DFT results

Pd3In2Ge [No. 166], keeping the Ca2Pd3Ge lattice by PBE -> density of states within about 0.2 eV of the Fermi energy 0.558 states/eV per atom
NiCo2Ir [No. 123] by WC (remark: not the ground state) -> density of states within about 0.2 eV of the Fermi energy 1.445 states/eV per atom, Fermi velocity averaged over the Fermi surface 2.689 10⁵ m/s, spin polarization near EF -33.44 %, largest on-site spin moment 1.543 μB
ReWTe4 [No. 187], 1.5 GPa by LDA -> density of states within about 0.2 eV of the Fermi energy 0.625 states/eV per atom
ordered Pd2Ge0.5Si0.5 [No. 187] by PBE -> density of states within about 0.2 eV of the Fermi energy 0.499 states/eV per atom
Cr2HF [P-4m2], at 1.5 GPa by PBE (remark: not the ground state) -> density of states within about 0.2 eV of the Fermi energy 1.139 states/eV per atom, Fermi velocity averaged over the Fermi surface 1.541 10⁵ m/s, spin polarization near EF 62.57 %, largest on-site spin moment 2.378 μB
RuMoGe2 [No. 4] by rVV10 -> density of states within about 0.2 eV of the Fermi energy 0.668 states/eV per atom
CdPd2Pt [No. 12] by PBE -> density of states within about 0.2 eV of the Fermi energy 0.848 states/eV per atom, Fermi velocity averaged over the Fermi surface 3.332 10⁵ m/s
CdTe [No. 194] by PBE+D3(BJ) (remark: doubtful) -> density of states within about 0.2 eV of the Fermi energy 0.212 states/eV per atom
ordered CuTe0.5Se0.5 [No. 187], -3% biaxial strain parallel to (0001), zero out-of-plane strain by RPBE+D3 -> density of states within about 0.2 eV of the Fermi energy 0.553 states/eV per atom, strain energy 22.16 meV/atom, mean biaxial stress (tension positive) -6.147 GPa
WTiO5 [No. 38], +2.4% biaxial strain parallel to (001), zero out-of-plane strain by r2SCAN (remark: doubtful) -> density of states within about 0.2 eV of the Fermi energy 0.048 states/eV per atom
ordered Ba0.5Sr0.5Si2 [No. 119], ε_biax = -1.5% in the (001) plane by PBE -> density of states within about 0.2 eV of the Fermi energy 0.282 states/eV per atom
AlFe3 [No. 225] by r2SCAN -> density of states within about 0.2 eV of the Fermi energy 0.932 states/eV per atom, Fermi velocity averaged over the Fermi surface 3.098 10⁵ m/s, spin polarization near EF -63.32 %, largest on-site spin moment 2.599 μB [experimental value: ordered moment 1.46 μB (D03, for Fe, Fe1 site)]
NbTaS2Te2 [No. 187], ε_biax = +3% in the (0001) plane by PBE+D3(BJ) -> density of states within about 0.2 eV of the Fermi energy 0.859 states/eV per atom, strain energy 19.57 meV/atom, mean biaxial stress (tension positive) 4.902 GPa
PbCu2NP [No. 123] by PBE -> density of states within about 0.2 eV of the Fermi energy 0.656 states/eV per atom
GeSiCSn [No. 6], ε_biax = -1% in the (010) plane by PBEsol -> density of states within about 0.2 eV of the Fermi energy 0.317 states/eV per atom, strain energy 1.586 meV/atom, mean biaxial stress (tension positive) -1.349 GPa
Al5CuRu2 [No. 25] by PBE -> density of states within about 0.2 eV of the Fermi energy 0.301 states/eV per atom